DFT results

[DFT (r2SCAN)] rhombohedral intermetallic Sc3Ni4Zn in R-3m (remark: metallic, and in good metals electrons carry most of the heat): bulk over shear modulus = 3.29, longitudinal sound speed = 5.28 km/s, transverse sound speed = 2.46 km/s, mean sound speed = 2.77 km/s, Debye temperature = 338 K, minimum lattice thermal conductivity = 0.95 W/(m K)
[DFT (r2SCAN)] tetragonal intermetallic Ti4NbAu3 in P4/mmm (remark: metallic, and in good metals electrons carry most of the heat): bulk over shear modulus = 3.83, longitudinal sound speed = 4.27 km/s, transverse sound speed = 1.88 km/s, mean sound speed = 2.12 km/s, Debye temperature = 245 K, minimum lattice thermal conductivity = 0.67 W/(m K)
[DFT (r2SCAN)] CsSbO2 in C2/c: bulk over shear modulus = 1.94, longitudinal sound speed = 2.89 km/s, transverse sound speed = 1.60 km/s, mean sound speed = 1.78 km/s, Debye temperature = 184 K, minimum lattice thermal conductivity = 0.41 W/(m K)
[DFT (r2SCAN)] monoclinic intermetallic IrAgZn4 in C2/m (remark: metallic, and in good metals electrons carry most of the heat): bulk over shear modulus = 3.43, longitudinal sound speed = 4.03 km/s, transverse sound speed = 1.85 km/s, mean sound speed = 2.08 km/s, Debye temperature = 255 K, minimum lattice thermal conductivity = 0.73 W/(m K)
[DFT (r2SCAN)] tetragonal Rb3MnH5 (rubidium manganese hydride) in I4/mcm: bulk over shear modulus = 1.45, longitudinal sound speed = 3.17 km/s, transverse sound speed = 1.90 km/s, mean sound speed = 2.10 km/s, Debye temperature = 227 K, minimum lattice thermal conductivity = 0.51 W/(m K)
[DFT (r2SCAN)] orthorhombic intermetallic Ca3Pd2Ga9 in Immm (remark: metallic, and in good metals electrons carry most of the heat): bulk over shear modulus = 1.44, longitudinal sound speed = 4.90 km/s, transverse sound speed = 2.94 km/s, mean sound speed = 3.25 km/s, Debye temperature = 367 K, minimum lattice thermal conductivity = 0.86 W/(m K)
[DFT (r2SCAN)] BaAgMgF6 in C2/m: bulk over shear modulus = 2.23, longitudinal sound speed = 4.30 km/s, transverse sound speed = 2.28 km/s, mean sound speed = 2.55 km/s, Debye temperature = 309 K, minimum lattice thermal conductivity = 0.82 W/(m K)
[DFT (r2SCAN)] Ta12O29 in C2/m (remark: metallic, and in good metals electrons carry most of the heat): bulk over shear modulus = 2.79, longitudinal sound speed = 6.16 km/s, transverse sound speed = 3.03 km/s, mean sound speed = 3.40 km/s, Debye temperature = 421 K, minimum lattice thermal conductivity = 1.2 W/(m K)